DFT results

vdW-DF2 gives clean TiN(100) with adsorbed GeCl$_{4}$ (molecularly adsorbed at 0.86 per nm²) (remark: the same calculation in r2SCAN+rVV10 missed its lab check; partly dissociated, with a bond stretched by over 18%) a ΔE$_{ads}$ (negative means binding) of -4.65 eV.
rev-vdW-DF2 gives RuO$_{2}$ on CO-precovered Ru(0001) (3.9 CO/nm²) (lateral cell area: 1.02 nm²) (remark: this method missed its lab check on clean surfaces) a binding energy to the surface (negative if bound) of -4.81 eV and an adsorption energy penalty vs. the clean surface (positive = weaker binding) of 0.22 eV.